Zn<sub>5</sub>(NO<sub>3</sub>)<sub>2</sub>(OH)<sub>8</sub>·2H<sub>2</sub>O(111) slab (C2/m, no. 12) by r²SCAN+rVV10 => surface energy σ 0.52 J/m^2
carbon tetrafluoride (CF<sub>4</sub>) (I-43m, no. 217), (111) slab by r²SCAN+rVV10 => surface energy σ 0.08 J/m^2
GaAlSb2 (R3m), (01-18) surface by r²SCAN+rVV10 => surface energy σ 0.73 J/m^2
Li<sub>3</sub>NiIr<sub>5</sub>Zn(100) slab (Cm, no. 8), without spin polarization by PBEsol => surface energy σ 2.00 J/m^2
Tl<sub>2</sub>SrTe<sub>2</sub>(0001) slab (P-3m1, no. 164) by r²SCAN+rVV10 => surface energy σ 0.17 J/m^2
Mn<sub>2</sub>Ge<sub>3</sub>O<sub>8</sub>(100) slab (C2/m, no. 12) by r²SCAN+U => surface energy σ 0.84 J/m^2
HgGaAlGeAs<sub>4</sub>(101) slab (P222, no. 16) by r2SCAN => surface energy σ 0.60 J/m^2
CdAlGe<sub>3</sub>Si<sub>3</sub>AsS(71-2) slab (Cm, no. 8) by r2SCAN => surface energy σ 1.02 J/m^2
Cd2InSbS2 (Imm2), (101) surface by r2SCAN => surface energy σ 0.49 J/m^2
GaGePN4 (21-31) surface (R3, #146) by r2SCAN (remark: may be polar) => surface energy σ 2.29 J/m^2
Be<sub>2</sub>ClF<sub>7</sub>(010) slab (Cc, no. 9) by r²SCAN+rVV10 => surface energy σ 0.45 J/m^2
Gd2Te2O7 (Fd-3m), (111) surface by r2SCAN (remark: perhaps lowered by a distortion) => surface energy σ 0.17 J/m^2
LuZr<sub>2</sub>NbO<sub>8</sub>(100) slab (C2, no. 5) by r2SCAN => surface energy σ 1.14 J/m^2
Ca5MnCl12 (C2/m), (001) surface by r²SCAN+U+rVV10 => surface energy σ 0.09 J/m^2
In<sub>18</sub>O<sub>19</sub>(001) slab (Imm2, no. 44) by r2SCAN => surface energy σ 0.75 J/m^2
LiCdBSe<sub>3</sub>(021) slab (Cc, no. 9) by r²SCAN+rVV10 => surface energy σ 0.49 J/m^2
CoSbSe(100) slab (P2<sub>1</sub>3, no. 198), without spin polarization by r2SCAN => surface energy σ 0.90 J/m^2
Te<sub>8</sub>S(110) slab (C2, no. 5) by r²SCAN+rVV10 => surface energy σ 0.22 J/m^2
AlGe<sub>2</sub>Si<sub>2</sub>As(10-10) slab (P3m1, no. 156) by r2SCAN (remark: may be polar) => surface energy σ 1.27 J/m^2
BaNi<sub>2</sub>P<sub>8</sub>(001) slab (I4/mmm, no. 139), without spin polarization by r2SCAN (remark: perhaps lowered by a distortion) => surface energy σ 0.29 J/m^2
Al2Ge7Se (I-4m2), (118) surface by r²SCAN+rVV10 => surface energy σ 1.07 J/m^2
RhSi<sub>2</sub>(111) slab (Fm-3m, no. 225) by r2SCAN => surface energy σ 1.14 J/m^2
mercury indium selenide (HgIn<sub>2</sub>Se<sub>4</sub>) (P-42m, no. 111), (001) slab by r²SCAN+rVV10 => surface energy σ 0.37 J/m^2
Li<sub>8</sub>Cu<sub>3</sub>HgGe<sub>4</sub>(210) slab (P-43m, no. 215) by r²SCAN+rVV10 => surface energy σ 1.15 J/m^2
Sc<sub>3</sub>S<sub>4</sub>(001) slab (C2/m, no. 12) by r2SCAN => surface energy σ 0.57 J/m^2
chalcopyrite cadmium tin arsenide(103) slab by r²SCAN+rVV10 => surface energy σ 0.72 J/m^2
K<sub>6</sub>LiCoTa<sub>4</sub>O<sub>12</sub>F<sub>6</sub>(0001) slab (P-3m1, no. 164), without spin polarization by r²SCAN+rVV10 => surface energy σ 0.60 J/m^2
TiSi<sub>3</sub>C<sub>4</sub>(01-11) slab (P3m1, no. 156) by r2SCAN (remark: may be polar) => surface energy σ 2.56 J/m^2
LiTi<sub>2</sub>CO<sub>2</sub>(01-12) slab (P-3m1, no. 164) by r2SCAN => surface energy σ 1.23 J/m^2
Na<sub>3</sub>In<sub>2</sub>Hf<sub>4</sub>N<sub>8</sub>F(01-16) slab (P-3m1, no. 164) by r2SCAN => surface energy σ 1.16 J/m^2
Pt<sub>5</sub>Al<sub>2</sub>O<sub>4</sub>(01-15) slab (R-3m, no. 166) by r2SCAN => surface energy σ 1.54 J/m^2
Mg<sub>2</sub>Au(110) slab (P4/nmm, no. 129) by r2SCAN => surface energy σ 0.79 J/m^2